[HSE06 (relaxed in HSE06)] amorphous InGaZnO4 containing one interstitial N2 molecule (remark: a learned potential made the glass; not checked against measurements; a lower hop is often missed; one hop doesn't show how mobile it is): standard deviation across sites next to voids of the minimum single-jump diffusion barrier of N2 (q = 0) = 0.89 eV